DFT results

With r²SCAN+rVV10 shifted to the HSE06 gap, we obtain for Cd4TeSe3 (Pmm2) a calculated absorption edge offset above E_g of 0.16 eV, a photon energy at which the direct absorption coefficient reaches 10 μm⁻¹ of 2.93 eV, a direct optical absorption coefficient α at λ = 589 nm of 5.4 per μm and a η_max of an ideal 0.5 μm thick solar cell (direct transitions only) of 29.2 %.